DFT results

According to HSE, the (110) surface of Ir5Rh (space group Amm2) (3.5 Å film) has a density of states within about 0.2 eV of the Fermi level of 0.879 states/eV per atom.

According to vdW-DF-cx, PdLaGeN (space group P4/nmm) has a density of states within about 0.2 eV of the Fermi level of 0.403 states/eV per atom.

According to MS0, a (112̄0) slab of Sc₂LaNO₂ (space group P3̄m1) (9.7 Å thick) has a density of states within about 0.2 eV of the Fermi level of 0.286 states/eV per atom.

At the GGA-PBEsol level, the (001) surface of La5Ga2 (space group C2/c) (13.0 Å film) shows a density of states within about 0.2 eV of the Fermi level of 1.335 states/eV per atom.

At the r²SCAN level, a (101) slab of W₅Ta₄ (space group I4/mmm) (6.1 Å thick) shows a density of states within about 0.2 eV of the Fermi level of 0.818 states/eV per atom.

At the HSE12s level, the (010) surface of Ta2W2C3Si (space group C2/m) (7.7 Å film) shows a density of states within about 0.2 eV of the Fermi level of 0.312 states/eV per atom.

According to r²SCAN, a (100) slab of Mn₂YB₂ (space group I4/mmm) (3.4 Å thick) has a density of states within about 0.2 eV of the Fermi level of 0.539 states/eV per atom, a spin polarisation near the Fermi level of 24.47 % and a largest spin moment on one atom of 3.522 μB.

At the rVV10 level, an ultrathin sheet of Sn₂VS₂Se₄ (space group Cm) (2L) shows a density of states within about 0.2 eV of the Fermi level of 0.384 states/eV per atom, a spin polarisation near the Fermi level of 47.30 % and a largest spin moment on one atom of 0.816 μB.

At the HSEsol level, In₅PtY₃ (space group P6̄2m) shows a density of states within about 0.2 eV of the Fermi level of 0.231 states/eV per atom.

At the optPBE-vdW level, a (110) slab of Zn₃La₂Ba (space group P4/mmm) (10.7 Å thick) (remark: doubtful) shows a density of states within about 0.2 eV of the Fermi level of 0.934 states/eV per atom.

At the GGA-PBEsol level, a (112̄0) slab of GaInPdBa (space group R3m) (6.7 Å thick) (remark: doubtful) shows a density of states within about 0.2 eV of the Fermi level of 0.717 states/eV per atom.

At the HSE12s level, a (001) slab of Cu₃Ni (space group Pmmn) (17.2 Å thick) shows a density of states within about 0.2 eV of the Fermi level of 0.262 states/eV per atom.

At the vdW-DF3-opt2 level, a (100) slab of In₅AgAu₃ (space group I4̄m2) (9.2 Å thick) shows a density of states within about 0.2 eV of the Fermi level of 0.413 states/eV per atom.

At the HSE03 level, the (110) surface of Ta2WCu (space group P4/mmm) (6.9 Å film) shows a density of states within about 0.2 eV of the Fermi level of 0.674 states/eV per atom.

According to GGA-PBEsol, the (10-10) surface of V5Cr (space group P63/mmc) (12.8 Å film) has a density of states within about 0.2 eV of the Fermi level of 0.978 states/eV per atom.

According to mBEEF, a (100) slab of In₃Ag₂ (space group P4/mbm) (11.2 Å thick) has a density of states within about 0.2 eV of the Fermi level of 0.361 states/eV per atom.